First-principles data

Within DD-RSH-CAM, Rh on Al's site in InAlP2 (P-4m2) (remark: less sure for a partly filled d or f shell) is found to have a (−1/−2) charge transition level above the VBM of 1.98 eV and a (−1/−2) charge transition level below the CBM of 0.40 eV.
A Zn_Ti center in rutile (TiO2) was studied in HSE06 (remark: the host's gap is unsure), where its (+2/0) charge transition level above the VBM equals 0.68 eV, its (+2/0) charge transition level below the CBM equals 2.74 eV, its (0/−2) charge transition level above the VBM equals 0.69 eV and its (0/−2) charge transition level below the CBM equals 2.73 eV.
A Cu_La center in A-type La2O3 was studied in HSE06 (remark: not converged with the cell's size; less sure for a partly filled d or f shell; r2SCAN misplaces the host's 4f levels; the carriers may be the host's own; a charge may not be stable; the host's gap may be too narrow; this method missed its lab check), where its (+4/+3) charge transition level above the VBM equals 0.32 eV and its (+4/+3) charge transition level below the CBM equals 4.91 eV.
Within HISS, a nearest-neighbor H_i–V_Si pair in low quartz (SiO2) (M_tot = 1 μ_B at q = -2, M_tot = 0 μ_B at q = -3, metastable state at q = -2) (remark: one charge is never the lowest (negative U); an unsure charge correction; this method missed its lab check) is found to have a (−2/−3) charge transition level above the VBM of 4.97 eV and a (−2/−3) charge transition level below the CBM of 4.00 eV.
A Cu_Zn center in ordered Mg0.125Zn0.875Se (F-43m, no. 216) (chemically ordered alloy, 4b site, 4 Se neighbors, mean bond length 2.47 Å) was studied in HSE06 (remark: less sure for a partly filled d or f shell; the host's gap may be too narrow; this method missed its lab check), where its (0/−1) charge transition level above the VBM equals 0.80 eV and its (0/−1) charge transition level below the CBM equals 1.70 eV.
Within HSE06, a nearest-neighbor Si_Y–F_O pair in cubic Y2O3 (Ia-3, no. 206) (ground-state structure at each charge state q) (remark: its two charges lie on unlike sites or axes; not checked against measurements) is found to have a (+2/0) charge transition level above the VBM of 4.32 eV, a pressure coefficient of the (+2/0) transition level relative to the valence band maximum of 28 meV/GPa and a pressure dependence of the (+2/0) level depth below EC, d(EC − ET)/dP of 1 meV/GPa.
A Bi_Ti center in tetragonal perovskite BaTiO3 was studied in r2SCAN with HSE06 band edges (remark: the perfect host is probably unstable at 0 K; spin-orbit coupling matters here, and is left out; the host's gap is unsure; this method missed its lab check), where its (+1/−1) charge transition level above the VBM equals 1.87 eV and its (+1/−1) charge transition level below the CBM equals 1.44 eV.
A nearest-neighbor Sc_Zr–N_O pair in monoclinic ZrO2 (ground-state structure at each charge state q) was studied in DD-r2SCAN (remark: the pair may not be bound; its two charges lie on unlike sites or axes; not checked against measurements), where its (+1/−2) charge transition level above the VBM equals 2.54 eV, its pressure coefficient of the (+1/-2) transition level relative to the valence band maximum equals 7 meV/GPa and its pressure dependence of the (+1/-2) level depth below EC, d(EC − ET)/dP equals -5 meV/GPa.
Within r2SCAN+rVV10 on r2SCAN geometries, Fe interstitial in a-HfO2 (averaged over the lowest-energy site in each cell) (remark: not checked against measurements; a learned potential made the glass) is found to have a (+3/+2) charge transition level above the VBM of 1.59 eV and a (+2/+1) charge transition level above the VBM of 2.91 eV.
An Al_C center in 4H-SiC (P63mc, no. 186) (quasi-cubic C site, spin moment 1 μB in charge state +4 and 2 μB in charge state +3) was studied in HSE06 (remark: it has rearranged away from the named sites; the spin is unsure), where its (+4/+3) charge transition level above the VBM equals 0.37 eV and its (+4/+3) charge transition level below the CBM equals 2.77 eV.
A Ce_Ta center in Ta3N5 (Cmcm, no. 63) (at the 4c position, 6 × N at ⟨d⟩ = 2.08 Å) was studied in r2SCAN with HSE06 band edges (remark: less sure for a partly filled d or f shell; not checked against measurements), where its (+3/+2) charge transition level above the VBM equals 0.74 eV and its (+3/+2) charge transition level below the CBM equals 1.53 eV.
an extra Ir atom in amorphous GeS2 (mean over cells' lowest sites) was studied in DD-PBE0 on r2SCAN geometries (remark: not checked against measurements; a learned potential made the glass; the guest binds to a flaw of the glass in some cells; a charge between them is left out, as it didn't stay on the guest), where its (+3/+1) charge transition level above the VBM equals 0.08 eV.
Nb on Dy's site in Dy2O3 (Ia-3) (on the 8a site with 6 O neighbours at a mean 2.28 Å) was studied in G₀W₀@r2SCAN + r2SCAN relaxation energies (remark: less sure for a partly filled d or f shell; the host's gap may be too narrow; not converged with the cell's size; not checked against measurements), where its (+2/+1) charge transition level above the VBM equals 3.70 eV.
A nearest-neighbor O_i–N_Si pair in Si (spin magnetic moments of 1 and 0 μB in charge states 0 and -1, respectively) was studied in DD-r2SCAN, where its (0/−1) charge transition level above the VBM equals 0.97 eV and its (0/−1) charge transition level below the CBM equals 0.18 eV.
Al on Sn's site next to Ta on Sn's site in rutile SnO2 (P42/mnm) (in its lowest form at each charge) was studied in DD-r2SCAN (remark: not checked against measurements), where its (+1/0) charge transition level above the VBM equals 1.01 eV, its pressure coefficient of the (+1/0) transition level relative to the valence band maximum equals -7 meV/GPa and its pressure dependence of the (+1/0) level depth below EC, d(EC − ET)/dP equals 61 meV/GPa.
an extra Ag atom in porous OSG (SiCOH) with CH3:Si = 2:3 (averaged over the lowest-energy site in each cell) was studied in r2SCAN+rVV10 on r2SCAN geometries (remark: not checked against measurements; the glass is a bond-switching model), where its (+1/0) charge transition level above the VBM equals 3.70 eV and its (0/−1) charge transition level above the VBM equals 4.62 eV.